Calculated properties

Crystal, Symmetry, Functional, Electronic DOS at the Fermi energy [per eV per atom]
KMgFe₂Cl₈, #12, r2SCAN+U+rVV10, 0.74
Ta5Al3B, P63/mcm, r²SCAN, 0.24